Q: What does HSE06 hybrid DFT give for CuGaSi2O6 (space group R3)?
A: The mean electron mass is 0.37 m_e.

Q: What does DFT (PBEsol) give for HfGeO₄ (space group Cmmm, orthorhombic)?
A: The lowest optical phonon at the zone centre (negative if imaginary) is 132.1 cm⁻¹, the mean electronic relative permittivity is 4.688 and the long-wavelength refractive index (mean over directions) is 2.165.

Task: estimate the HSE06 hybrid DFT result for In₂PAs (space group Pm, monoclinic) ((001) in-plane biaxial strain of +0.8%).
Answer: calculated band gap 0.79 eV

Q: What does r2SCAN meta-GGA give for Ti₁₀B₅CSi₄ (space group Pm, monoclinic) (-0.5% uniaxial strain parallel to [100])?
A: The density of states within about 0.4 eV of the Fermi level is 0.436 states/eV per atom, the energy relative to the unstrained cell is 0.239 meV/atom and the uniaxial stress, positive in tension is -0.842 GPa.

Q: What does r²SCAN+D4 give for C₁₈H₁₀Te₂ (space group P2₁/c, monoclinic)?
A: The energy of formation is 0.06 eV/atom.

Task: estimate the r2SCAN meta-GGA result for TiW₂Ge₂ (space group P4/mbm, tetragonal).
Answer: density of states within about 0.2 eV of the Fermi level 0.621 states/eV per atom

Q: What does HSE06 hybrid DFT give for Mo3C2 (space group P4/mbm) (on the lattice of Mo3B2)?
A: The density of states within about 0.2 eV of the Fermi level is 0.546 states/eV per atom.

Task: estimate the DFT (PBEsol) result for Mn₂CoInN (space group P4/mmm, tetragonal).
Answer: density of states within about 0.2 eV of the Fermi level 0.920 states/eV per atom, spin polarisation near the Fermi level -17.59 %, largest spin moment on one atom 1.577 μB, magnetocrystalline anisotropy (positive for an easy axis) 0.010 meV/atom, magnetocrystalline anisotropy per volume (positive for an easy axis) 0.141 MJ/m³ and orbital moment of the most magnetic element 0.009 μB

Q: What does r2SCAN meta-GGA give for Zr₂Ti₂IrCu (space group P4/mmm, tetragonal)?
A: The density of states within about 0.2 eV of the Fermi level is 0.512 states/eV per atom.

Q: What does MACE-MPA-0 (machine-learned potential) give for Mn₂FeMoO₆ (space group R3, rhombohedral)?
A: The lowest optical phonon at the zone centre (negative if imaginary) is 99.34 cm⁻¹.

Task: estimate the r²SCAN+D3(BJ) result for NaLiTa₂S₄ (space group P3̄m1, trigonal).
Answer: static permittivity 12.3

Q: What does r2SCAN meta-GGA give for CsMg₂Pb₂As₃ (space group Pmmm, orthorhombic) (keeping the CsMg₂Cd₂As₃ lattice)?
A: The calculated band gap is 0.00 eV.